Cd3Zn3S5Se (Cm)
functional: PET-OMAD-S (machine-learned potential)
ΔHf: -0.69 eV/atom

NaInB2C2 (P-3m1), 3 GPa
functional: PET-OMat-S (machine-learned potential)
V/N: 10.9 Å³/atom